Relaxed structures from a DFT study of Si on Hf's site next to Ti on Hf's site in HfO2 (Pca21)

They can include metastable forms, forms that only their symmetry keeps from distorting, and reference structures, such as a clean host or a free molecule. Many lattices were held, and may come from another functional. Learned potentials proposed many of the starting structures, and made any amorphous part.

A supercell with the defect (46 Hf, 96 O, 1 Si and 1 Ti atoms, charge -3, net moment 3 μB), relaxed in HSE06:
144
Lattice="-5.2461 -10.0602 5.0588 -5.2461 5.0301 -10.1176 5.2461 -5.0301 -10.1176" pbc="T T T"
Hf -0.18 -1.114 -17.753
O -1.306 -4.743 -16.467
O -1.394 0.226 -16.417
O -0.683 -2.12 -15.86
Hf 0.15 -3.866 -15.186
Hf -2.426 -1.165 -15.167
Si -4.841 -8.285 -15.091
Ti -2.394 -6.158 -15.108
O -3.925 -5.19 -13.876
O -3.827 -0.164 -13.911
O -1.206 0.199 -13.895
O -1.212 -4.755 -13.847
O -4.548 -7.835 -13.481
O -4.538 -2.824 -13.379
O 0.704 -2.84 -13.363
O -1.897 -7.225 -13.265
O -1.94 -2.142 -13.342
Hf -2.781 -8.918 -12.654
Hf -0.22 -6.203 -12.655
Hf -2.808 -3.88 -12.673
Hf -5.435 -6.133 -12.648
Hf 2.435 -3.884 -12.649
Hf -0.183 -1.182 -12.646
Hf -2.807 1.192 -12.622
O 3.682 -5.01 -11.503
O -4.043 -10.234 -11.361
O -1.418 -9.874 -11.379
O -4.052 -5.204 -11.361
O 1.132 -5.183 -11.387
O -1.457 -4.846 -11.356
O -4.043 -0.203 -11.383
O -1.417 0.181 -11.381
O -3.354 -7.881 -10.861
O -5.953 -2.175 -10.853
O -5.936 -7.186 -10.844
O -0.706 -7.189 -10.787
O -3.332 -2.859 -10.832
O 1.944 -2.867 -10.821
O -0.703 -2.169 -10.834
O -3.293 2.09 -10.759
Hf -2.455 -11.244 -10.096
Hf -5.08 -8.88 -10.107
Hf 0.193 -8.868 -10.109
Hf -2.466 -6.214 -10.115
Hf 2.809 -6.175 -10.089
Hf 0.145 -3.868 -10.115
Hf -5.073 -3.838 -10.09
Hf -2.466 -1.173 -10.117
Hf -5.075 1.163 -10.083
O -1.205 -9.865 -8.851
O 1.348 -5.236 -8.861
O -6.453 -4.866 -8.854
O -6.476 0.146 -8.865
O -1.215 0.177 -8.864
O -3.828 -10.236 -8.844
O -3.838 -5.223 -8.845
O 3.901 -4.871 -8.796
O -1.232 -4.841 -8.843
O -3.839 -0.201 -8.849
O -1.914 -12.221 -8.26
O -4.533 -7.883 -8.297
O 0.711 -7.891 -8.307
O 3.349 -7.25 -8.3
O -7.156 -7.21 -8.32
O -1.926 -7.203 -8.295
O -4.522 -2.862 -8.305
O 0.717 -2.856 -8.323
O -7.158 -2.225 -8.347
O -1.91 -2.177 -8.315
O -4.549 2.159 -8.28
Hf -0.142 -11.209 -7.597
Hf -2.795 -8.893 -7.569
Hf -5.421 -6.195 -7.575
Hf -0.169 -6.21 -7.586
Hf -2.793 -3.859 -7.58
Hf 2.467 -3.881 -7.617
Hf -0.171 -1.177 -7.6
Hf -2.811 1.171 -7.587
Hf 2.474 -8.918 -7.547
Hf -8.08 -3.897 -7.541
Hf -5.468 -1.195 -7.53
O -9.08 -5.452 -6.46
O 1.166 -10.174 -6.373
O -4.053 -10.243 -6.323
O -1.44 -9.912 -6.321
O -4.009 -5.23 -6.323
O 1.226 -5.211 -6.329
O -6.603 -4.82 -6.315
O -1.392 -4.841 -6.323
O -3.994 -0.21 -6.322
O -1.387 0.196 -6.343
O -3.328 -7.897 -5.763
O 1.927 -7.867 -5.765
O -5.958 -7.205 -5.792
O -0.712 -7.214 -5.786
O -8.654 -2.923 -5.757
O -3.298 -2.877 -5.775
O 1.927 -2.857 -5.762
O -5.914 -2.209 -5.818
O -0.692 -2.167 -5.804
O -3.313 2.159 -5.76
O -0.606 -12.156 -5.645
Hf -5.096 -8.882 -5.064
Hf 0.196 -8.904 -5.056
Hf -7.735 -6.18 -5.06
Hf -2.441 -6.197 -5.056
Hf -5.076 -3.839 -5.061
Hf -2.438 -1.17 -5.059
Hf -2.472 -11.244 -5.03
Hf 0.191 -3.836 -5.044
O -3.852 -10.246 -3.811
O -1.253 -9.829 -3.794
O -3.824 -5.224 -3.788
O -6.445 -4.852 -3.793
O -1.199 -4.852 -3.807
O -3.848 -0.202 -3.805
O -1.214 0.199 -3.829
O -9.032 -5.277 -3.728
O -4.544 -7.892 -3.255
O -1.898 -2.207 -3.301
O -1.934 -12.185 -3.207
O -7.135 -7.227 -3.217
O -1.925 -7.188 -3.244
O -4.535 -2.857 -3.246
O 0.706 -2.849 -3.227
Hf -2.807 -8.877 -2.54
Hf -5.423 -6.205 -2.521
Hf -0.171 -6.194 -2.532
Hf -2.797 -3.84 -2.529
Hf -0.178 -1.134 -2.458
O -4.024 -10.25 -1.297
O -1.412 -9.853 -1.268
O -4.039 -5.213 -1.264
O -1.416 -4.847 -1.272
O -3.339 -7.883 -0.746
O -5.944 -7.182 -0.688
O -3.329 -2.851 -0.731
O -0.69 -2.198 -0.697
Hf -2.445 -11.232 -0.002
Hf -5.069 -8.894 -0.007
Hf -2.445 -6.214 0.003
O -3.836 -10.205 1.201
O -3.836 -5.234 1.254
O -4.548 -7.885 1.815

A supercell with the defect (46 Hf, 96 O, 1 Si and 1 Ti atoms, charge -3, net moment 1 μB), relaxed in HSE06:
144
Lattice="-5.2461 -10.0602 5.0588 -5.2461 5.0301 -10.1176 5.2461 -5.0301 -10.1176" pbc="T T T"
Hf -0.179 -1.113 -17.753
O -1.307 -4.744 -16.468
O -1.394 0.226 -16.417
O -0.683 -2.12 -15.86
Hf 0.15 -3.866 -15.187
Hf -2.426 -1.165 -15.167
Si -4.84 -8.285 -15.092
Ti -2.399 -6.157 -15.11
O -3.925 -5.19 -13.876
O -3.826 -0.164 -13.911
O -1.206 0.199 -13.895
O -1.212 -4.758 -13.85
O -4.548 -7.833 -13.481
O -4.537 -2.824 -13.379
O 0.704 -2.841 -13.363
O -1.898 -7.225 -13.265
O -1.94 -2.143 -13.343
Hf -2.78 -8.918 -12.654
Hf -0.22 -6.203 -12.656
Hf -2.808 -3.88 -12.674
Hf -5.436 -6.133 -12.648
Hf 2.435 -3.884 -12.649
Hf -0.182 -1.182 -12.646
Hf -2.807 1.193 -12.622
O 3.682 -5.009 -11.503
O -4.043 -10.234 -11.36
O -1.418 -9.874 -11.38
O -4.052 -5.204 -11.361
O 1.132 -5.183 -11.387
O -1.457 -4.846 -11.357
O -4.043 -0.202 -11.383
O -1.416 0.181 -11.381
O -3.354 -7.881 -10.861
O -5.952 -2.175 -10.854
O -5.936 -7.185 -10.844
O -0.706 -7.189 -10.787
O -3.332 -2.858 -10.832
O 1.945 -2.867 -10.821
O -0.703 -2.168 -10.835
O -3.292 2.091 -10.759
Hf -2.455 -11.244 -10.096
Hf -5.08 -8.879 -10.107
Hf 0.193 -8.868 -10.109
Hf -2.466 -6.213 -10.116
Hf 2.81 -6.175 -10.089
Hf 0.146 -3.867 -10.115
Hf -5.073 -3.837 -10.09
Hf -2.466 -1.173 -10.117
Hf -5.075 1.163 -10.083
O -1.205 -9.864 -8.851
O 1.348 -5.236 -8.861
O -6.453 -4.866 -8.854
O -6.476 0.147 -8.865
O -1.215 0.178 -8.864
O -3.828 -10.236 -8.844
O -3.838 -5.223 -8.845
O 3.902 -4.871 -8.796
O -1.232 -4.84 -8.844
O -3.838 -0.201 -8.85
O -1.914 -12.221 -8.26
O -4.533 -7.883 -8.297
O 0.711 -7.891 -8.306
O 3.349 -7.25 -8.3
O -7.155 -7.209 -8.319
O -1.926 -7.202 -8.296
O -4.521 -2.861 -8.305
O 0.717 -2.855 -8.323
O -7.157 -2.224 -8.348
O -1.909 -2.177 -8.315
O -4.549 2.16 -8.28
Hf -0.142 -11.209 -7.597
Hf -2.795 -8.892 -7.569
Hf -5.421 -6.194 -7.575
Hf -0.169 -6.209 -7.586
Hf -2.792 -3.859 -7.58
Hf 2.467 -3.881 -7.617
Hf -0.17 -1.176 -7.6
Hf -2.81 1.172 -7.587
Hf 2.475 -8.918 -7.547
Hf -8.079 -3.896 -7.541
Hf -5.467 -1.194 -7.53
O -9.079 -5.452 -6.46
O 1.167 -10.176 -6.372
O -4.053 -10.243 -6.323
O -1.44 -9.911 -6.322
O -4.008 -5.23 -6.323
O 1.226 -5.211 -6.329
O -6.602 -4.819 -6.315
O -1.391 -4.841 -6.323
O -3.994 -0.209 -6.322
O -1.387 0.196 -6.343
O -3.328 -7.896 -5.764
O 1.927 -7.867 -5.765
O -5.958 -7.204 -5.792
O -0.712 -7.214 -5.785
O -8.649 -2.925 -5.755
O -3.297 -2.876 -5.775
O 1.927 -2.857 -5.762
O -5.912 -2.207 -5.817
O -0.691 -2.167 -5.804
O -3.313 2.16 -5.76
O -0.604 -12.153 -5.645
Hf -5.095 -8.882 -5.064
Hf 0.196 -8.904 -5.057
Hf -7.735 -6.179 -5.06
Hf -2.441 -6.197 -5.056
Hf -5.075 -3.838 -5.061
Hf -2.438 -1.169 -5.059
Hf -2.471 -11.243 -5.03
Hf 0.192 -3.835 -5.044
O -3.851 -10.246 -3.811
O -1.254 -9.828 -3.794
O -3.823 -5.223 -3.788
O -6.445 -4.851 -3.793
O -1.199 -4.851 -3.807
O -3.847 -0.202 -3.805
O -1.214 0.199 -3.829
O -9.032 -5.277 -3.727
O -4.544 -7.891 -3.255
O -1.897 -2.206 -3.301
O -1.934 -12.185 -3.207
O -7.135 -7.226 -3.216
O -1.925 -7.187 -3.244
O -4.535 -2.856 -3.246
O 0.707 -2.848 -3.227
Hf -2.807 -8.876 -2.54
Hf -5.423 -6.204 -2.521
Hf -0.171 -6.194 -2.532
Hf -2.796 -3.84 -2.529
Hf -0.177 -1.133 -2.458
O -4.024 -10.249 -1.297
O -1.412 -9.852 -1.268
O -4.038 -5.212 -1.264
O -1.415 -4.847 -1.273
O -3.338 -7.882 -0.746
O -5.944 -7.182 -0.688
O -3.329 -2.85 -0.731
O -0.689 -2.197 -0.697
Hf -2.445 -11.232 -0.002
Hf -5.069 -8.894 -0.007
Hf -2.444 -6.214 0.003
O -3.836 -10.205 1.201
O -3.836 -5.233 1.254
O -4.548 -7.885 1.817
